Computed values

| crystal | symmetry | functional | result |
|---|---|---|---|
| Mg12Pr | No. 139 | r2SCAN | shear modulus 31.5 GPa; Young's modulus 75.1 GPa; Poisson ratio 0.19; density 2.31 g/cm³; hydrostatic bulk modulus 40.6 GPa; universal anisotropy index 0.16 |
| CaNi2Sn | R-3m | r2SCAN | energy of formation -0.33 eV/atom |
| Mg2NH | I41/amd | r2SCAN | mean Bader basin volume (Mg) 5.3 Å³; mean Bader basin volume (N) 20.2 Å³; mean Bader basin volume (H) 12.0 Å³ |
| RuTl2Cl2F4 | No. 2 | HSE06 | calculated band gap 1.77 eV |
| MnCdTl2Cl6 | No. 148 | HSE06 | sizes of the largest moments within atomic spheres (Mn) 4.47 μB |
| ZrFe4Ir | F-43m | r2SCAN | bulk modulus 183 GPa |
| TcLiNaF6 | No. 163 | r²SCAN shifted to the HSE06 gap | onset of direct absorption at 1 per μm 6.00 eV; calculated onset above band gap 1.51 eV; onset of direct absorption at 10 per μm 7.30 eV; direct absorption at 589 nm 0.00 per μm; efficiency of an ideal solar cell 0.5 μm thick by direct absorption 0.0 % |
| Ba3La2UAs6 | C2/m | r²SCAN+rVV10 | hole mass (at 3° from a) 1.1 m_e; hole mass (at 3° from the normal to the ab plane) 1.4 m_e; hole mass (along b) 1.7 m_e |
| Pt2Y6C | No. 14 | r2SCAN | resistivity times mean free path along worst axis 38.3 ×10⁻¹⁶ Ω m² |
| CuNi2Fe3P6O24 | No. 146 | r²SCAN+U | resistivity times mean free path along worst axis 168 ×10⁻¹⁶ Ω m²; spin polarisation of current 32 % |
| YPt2CuAl | I-4m2 | r2SCAN | field gradient Vzz (Y) 8.47 ×10²¹ V/m²; field gradient's asymmetry (Y) 0.00; field gradient Vzz (Cu) -0.78 ×10²¹ V/m²; field gradient's asymmetry (Cu) 0.00; quadrupole coupling size (Cu) 4.16 MHz; highest NQR line (Cu) 2.08 MHz |
| Sn2Bi2Te2S3 | No. 164 | r²SCAN+rVV10 | mean Bader charge (Bi) 0.92 e; mean Bader charge (Sn) 1.07 e; mean Bader charge (Te) -0.44 e; mean Bader charge (S) -1.04 e |